Calculations on the band of the rock of CH3 bonded to Pt (6 modes per cell) at the reacting site after the step Pt(MeCp)Me3 → C9H15Pt* + H* (Pt(MeCp)Me3 dissociates at a C-H bond of the ring's methyl) on Ir(111) with no preadsorbed species (1.0 nm² cell) with r²SCAN+rVV10 (remark: not checked against measurements; the product may have lower forms) yield an IR intensity per cell with the field normal to the surface of 14 km/mol.
With DFT (PBEsol), we obtain for the band of the rock of CH3 bonded to N (mixed with the antisymmetric N-C stretch of CH3 bonded to N; the 3rd highest in wavenumber of 3 such; 6 modes per cell) at the reacting site after the step La-O-H* + Hf(NMe2)4 → La-O-Hf(NMe2)3* + HNMe2 (earlier: LaCp3 binds at O-H and loses Cp as CpH, then H2O replaces the grafted group's Cp with OH, releasing CpH (twice)) on α-cristobalite SiO₂(101) slab bearing 4.9 single silanols (≡Si-OH) per square nanometer of surface (1.6 nm² cell) (remark: not checked against measurements; another conformer than in r2SCAN+rVV10; other bonds also changed, which the equation doesn't show; the product may have lower forms; rough, from few k-points) an in-plane infrared intensity Ix + Iy per cell of 130 km/mol.
Calculations on the band of the skeletal bend at N bonded to two C and two Rh (mixed with the skeletal bend at Rh bonded to N and 9 Rh; the lower in wavenumber of 2 such; one mode per cell) at the reacting site before the step NMe2* + H* → HNMe2 (earlier: HNMe2 dissociates at a bond to H) on bare Rh(111) (1.0 nm² cell) with DFT (PBEsol) (remark: not checked against measurements) yield an IR intensity per cell with the field normal to the surface of 0.0 km/mol.
Calculations on the band of the rock of CH2 bonded to C and Ru (mixed with the rock of CH3 bonded to C; C-C stretch of CH3 bonded to C; the higher in wavenumber of 2 such; one mode per cell) at the reacting site after the step Ru(dmbd)(CO)3 → Ru(dmbd)(CO)2* + CO* (dmbd = 2,3-dimethylbutadiene) on Mo(110) with no preadsorbed species (1.1 nm² cell) with rev-vdW-DF2 (remark: not checked against measurements; the product may have lower forms) yield an IR intensity per cell with the field normal to the surface of 0.1 km/mol.
With DFT (PBEsol), we obtain for the band of the rock of NH2 bonded to Si (mixed with the Si-N stretch of NH2 bonded to Si; the higher in wavenumber of 2 such; 4 modes per cell) at the reacting site after the step N-H* + MoF6 → N-MoF5* + HF on β-Si₃N₄(0001) with 6.0 NH₂/nm² and 6.0 NH/nm² (1.5 nm² cell) (remark: not checked against measurements; other bonds also changed, which the equation doesn't show; the product may have lower forms; rough, from few k-points) an in-plane infrared intensity Ix + Iy per cell of 310 km/mol.
With DFT (PBEsol), we obtain for the band of the antisymmetric C-H stretch of CH3 bonded to Si (6 modes per cell) at the reacting site after the step O-H* + SiMe3(NMe2) → O-SiMe3* + HNMe2 on AlN(101̄0) with 1 ML OH atop surface Al and 1 ML H atop surface N (one per site) (0.9 nm² cell) (remark: not checked against measurements; the product may have lower forms) an IR intensity per cell with the field normal to the surface of 11 km/mol.
Calculations on the band of the bend of OH bonded to two Al (mixed with the bend of OH bonded to two Al and Hf; the 3rd highest in wavenumber of 3 such; one mode per cell) at the reacting site before the step O-H* + (O)2HfCl2* → (O)3HfCl* + HCl (earlier: HfCl4 binds at O-H and loses Cl as HCl, then the grafted group loses Cl as HCl to another O-H) on hydroxyl-terminated α-Al₂O₃(0001) (15.3 μ-OH/nm²) (1.4 nm² cell) with DFT (PBEsol) (remark: not checked against measurements; rough, from few k-points) yield an in-plane infrared intensity Ix + Iy per cell of 360 km/mol.
With DFT (PBEsol), we obtain for the band of the torsion of CH3 bonded to N (mixed with the skeletal bend at Hf bonded to two Ge and three N; 4 modes per cell) at the reacting site after the step Hf(NMe2)4 → Hf(NMe2)3* + NMe2* on p(2×2) buckled-dimer reconstruction of clean Ge(100) (1.3 nm² cell) (remark: not checked against measurements; another conformer than in r2SCAN+rVV10; the product may have lower forms; rough, from few k-points) an in-plane infrared intensity Ix + Iy per cell of 89 km/mol.